DFT results

## Al4CuRu (Cmmm, orthorhombic), -0.5% biaxial strain in the (100) plane
SevenNet-l3i5 (machine-learned potential) results
strain-induced change in total energy: 0.454 meV per atom
mean biaxial stress (tension positive): -1.052 GPa

## ordered In0.5Ga0.25Al0.25N (I-4, tetragonal), +1.5% shear strain between [100] and [001]
PBE+D3(BJ) results
strain-induced change in total energy: 1.078 meV per atom
shear stress τ: 1.727 GPa